DFT results

formula; case; functional; remark; hafnium 4f7/2 core-electron binding energy shift (ΔCEBE) from the same level in the substrate [eV]
clean (-111) face of HfO2 in the monoclinic phase; "surface Hf atom (bonded to 5 O, and to F of the adsorbate; 1.0 Å below the adsorbate-free surface's top heavy atom) beside reacted NF3 (split into NO (with O from the slab, with no bond to the surface) and 3 × F (on Hf)), adsorbed at a surface density of 0.76 × 10¹⁴ per cm²"; PBEsol ΔSCF on r2SCAN+rVV10 geometries; "its lab check passed, but had no case like this; other products may be lower; less sure for a transition metal in a compound"; 0.50